{"compound": "HCOOH on F/Rh(111) at an F precoverage of 9.9 atoms/nm²", "system": "1.01 nm² cell", "method": "rev-vdW-DF2", "nearest surface Rh distance from adsorbate O [Å]": 2.06, "longest O–C bond in the adsorbed species [Å]": 1.28, "C-H bond length of the adsorbed species [Å]": 1.10, "O-H bond length of the adsorbed species [Å]": 1.03}